LiPtAl2 (Fm-3m); GGA-PBEsol; shear modulus 66 GPa; modulus of elasticity 170 GPa
orthorhombic Cu₆Mn₁₃Ga₅Te₂₄ (No. 21); r2SCAN+rVV10; shear modulus 15 GPa; modulus of elasticity 41 GPa